Calculated properties

| Compound | Space group | Case | Method | Magnetic moment per atom [μB per atom] |
|---|---|---|---|---|
| MnCaSi | P4/nmm, #129 | uniaxially strained by +1.5% along [001], zero transverse strain | r2SCAN meta-GGA | 0.80 |